Computed values

Formula, Symmetry, Case, Theory, Result, measured
Al2 Cu1 (100) surface, C2/m, 13.4 Å thick film, LDA, E_surf 1.09 J m-2, -
HfSiC2, P3m1, "P substituting for C (next to 1 Si), 1 in 16", r2SCAN, cell parameter a 3.339 Å; unit-cell edge length c 11.19 Å; mean dopant–nearest-neighbour distance 2.156 Å; volume change per atom 3.272 %, -
O6 Pb1 Sb2, P-31m, "point defect Hᵢ⁰, vs. pure elements, 27 atoms/cell", PET-OMat-S (machine-learned potential), formation enthalpy 0.26 eV, -
As1 Nb1 (110) surface, I4₁md, 7.3 Å thick film, PBE, E_vac − EF 4.01 eV, -
C54 TiSi₂ (001) surface, Fddd, 10.6 Å thick film, PBEsol, density of states within about 0.2 eV of the Fermi energy 0.562 states/eV per atom, -
Hf1 Te2, P-3m1, "point defect Cl_Te, substitution level 1/18", PBE+D3(BJ), density of states within about 0.4 eV of the Fermi energy 0.302 states/eV per atom, -
Mg1 O2 Zn1 (11-20) surface, R-3m, 4.5 Å thick film, HSE06@PBE, electron affinity χ 3.73 eV, -
Al1 Tc2, I4/mmm, "point defect V_Al⁰, supercell of 27 atoms", PBEsol, mean radial shift ⟨Δr⟩ of the defect's first neighbours (negative if inward) -0.012 Å; greatest distance moved by any host atom 0.058 Å, -
hexagonal LiO, P6₃/mmc, "point defect V_Li⁰ (site 2 of 2), 32-atom supercell, Li-rich conditions", PBEsol, formation enthalpy 3.33 eV, -
FeCl2, R-3m, "sheet, 1 layer", PBE, calculated VBM–CBM gap 0.00 eV, -
S7 Se1 Sn4, Pm, -, PET-MAD-S 1.6+D3(BJ) (machine-learned potential), incompressibility 39 GPa, -
rock-salt PbS (001) surface, -, 9.0 Å thick film, r2SCAN, electron affinity χ 3.33 eV, PbS (Fm-3m): electron affinity 4.6 eV (300 K)